{"compound": "SrCuSbOSe2", "space_group": "P21/m", "method": "HSE06 + spin-orbit coupling", "S (undoped, highest-σ direction, 900 K) [uV/K]": -808, "intrinsic thermopower along the second most conductive direction at 900 K [uV/K]": 413, "Seebeck coefficient α without doping (third most conductive axis, T = 900 K) [uV/K]": 388}